DFT results

compound	case	functional	remark	result
bare zinc-blende ZnS(110)	etch step (*Cl)(*SH)2ZnCl → the surface without it + ZnCl2(g) (ZnCl2 leaving; once the site has reacted with 2 HCl), A = 1.22 nm² per surface cell	RPBE//r2SCAN+rVV10	not checked against measurements	ΔE_r for forming the separated products 0.19 eV
amorphous In-Zn oxide (In:Zn = 1:3)	O atom (bonded to 1 In and 3 Zn; to 1 In and 4 Zn without the defect; 3.40 Å from the defect) at an O vacancy with one H 3.7 Å away (charge -1; as H on metal; the missing O was bonded to 4 Zn; the metals nearest to the vacant site are Zn at 1.3 Å, Zn at 1.7 Å, Zn at 1.7 Å, Zn at 2.8 Å and In at 3.3 Å)	LAK on r2SCAN geometries	such values missed their lab check; a learned potential made the glass; it may ionize in a larger cell; metals trap two of the electrons, and in HSE06 such forms are almost never as stable as charge +1; includes a lasting rearrangement of the glass	nuclear quadrupole coupling constant C_Q of ¹⁷O 4.95 MHz
alpha-GeSe	Be substitutional on Ge, dopant-favourable growth limit, (Δμ_Be, Δμ_Ge) = (-1.44, 0) eV with respect to the elements	r2SCAN+rVV10 with HSE06 band edges	not checked against measurements	defect formation energy ΔH_D,q (q = 0, E_F = E_V) 0.86 eV; defect formation energy ΔH_D,q (q = -1, E_F = E_V) 2.68 eV; defect formation energy ΔH_D,q (q = -2, E_F = E_V) 3.65 eV; defect formation enthalpy with the Fermi energy at midgap 0.86 eV
V_Ga close to the coherent Al₀.₂₅Ga₀.₇₅N/GaN(0001) heterointerface, Al₀.₂₅Ga₀.₇₅N strained to GaN	3.6 Å into the GaN from interface 1 (Ga-face (0001) GaN against Al₀.₂₅Ga₀.₇₅N), site bonded to 4 N	HSE06	one site in one model; this method missed its lab check	vertical CTL from q = 0 to q = -1 with respect to the GaN VBM 1.83 eV; Franck-Condon shift in the final state of the 0 → -1 charge transition 0.44 eV; vertical CTL from q = -1 to q = 0 with respect to the GaN VBM 0.92 eV; Franck-Condon shift in the final state of the -1 → 0 charge transition 0.47 eV; mass-weighted atomic displacement on charge capture or emission, ΔQ (0/-1) 1.7 amu^½ Å
single Pd adatom at a triangular-microfacet step edge (B step) on the (111) face of Cu	-	transition-state theory on RPBE with r2SCAN+rVV10's prefactor	the same calculation in r2SCAN+rVV10 missed its lab check on barriers	step-down hop rate per path at 25 °C 34 s⁻¹; step-down hop rate per path at 100 °C 4400 s⁻¹; step-down hop rate per path at 250 °C 1.1e+06 s⁻¹; step-down hop rate per path at 400 °C 2.4e+07 s⁻¹
single Sc atom on freestanding monolayer 1H-MoSe₂ with an O_Se substitutional defect in the upper face	-	HSE06+rVV10 on r2SCAN+rVV10 geometries	not checked against measurements	ΔE‡ for passage through the sheet from the most stable site 2.83 eV
bare Al(111) slab	N atom (bonded to 2 C and Zr, and to Al of the surface; one of 2 alike) of intact adsorbed ZrCp(NMe2)3, θ = 0.91 nm⁻²	r2SCAN+rVV10	partly dissociated, with a bond stretched by over 18%	bond distance R(N–C) 1.47 Å; bond distance R(N–Zr) 2.54 Å; N–Al bond length to the surface 1.97 Å; vertical distance above the highest heavy atom of the adsorbate-free surface 2.6 Å
post-reaction complex of the ligand exchange NiCl₂ + SiH₂I₂ → NiClI + SiH₂ClI in the gas phase	2S+1 = 3	ωB97X-D3(BJ)	-	d(Ni–Cl) for the bond broken by the reaction 4.42 Å; Mayer bond order of the reaction's scissile Ni–Cl bond 0.00; d(Si–I) for the bond broken by the reaction 5.90 Å; Mayer bond order of the reaction's scissile Si–I bond 0.00; Ni-I internuclear distance for the bond formed in going from reactants to products 2.42 Å; bond order (Mayer) of the Ni–I bond formed on going from reactants to products 1.14